According to r²SCAN, CaIrSn in P4/nmm, tetragonal has an electronic DOS in a window of about ±0.2 eV centered on the Fermi energy of 0.454 states/eV per atom. At the r²SCAN+rVV10 level, Al3RhSc3Si2(10-10) in P-62m, hexagonal (film thickness 17.1 Å) shows an electronic DOS in a window of about ±0.2 eV centered on the Fermi energy of 0.341 states/eV per atom. According to N12, Hf3RuZn2(110) in P4/mmm, tetragonal (film thickness 6.9 Å) has an electronic DOS in a window of about ±0.2 eV centered on the Fermi energy of 1.029 states/eV per atom. According to HSE, AgAu2Mn(100) in I-4m2, tetragonal (film thickness 6.0 Å) has an electronic DOS in a window of about ±0.2 eV centered on the Fermi energy of 0.326 states/eV per atom and a largest local spin magnetic moment μ_spin of 4.680 μB.